Computed values

* decomposition of chemisorbed or physisorbed PF3 to surface-bound PF2 and F on Co/Si-terminated CoSi(100): rev-vdW-DF2 F–P distance in the transition state, breaking bond 2.08 Å, absolute value of the transition-state imaginary frequency, frozen slab 174 1/cm, transition-state net Bader charge of the adsorbate -0.52 e, ZPE difference between transition state and initial state -0.04 eV